Computed values

compound; symmetry; method; remark; result
thiospinel CuS4Ti2; -; DFT (PBEsol); doubtful; density of states within about 0.4 eV of the Fermi level 0.470 states/eV per atom
CSiTaTi; #160; LDA (VWN); -; "density of states within about 0.2 eV of the Fermi level 0.593 states/eV per atom; mean Fermi velocity 4.323 10⁵ m/s"
Ga2Ir2Sb2Y3; #12; DFT (PBEsol); -; formation energy -0.8 eV/atom
CdMgPt4; #174; PW91; doubtful: it includes the strain energy of another functional's geometry; formation energy -0.4 eV/atom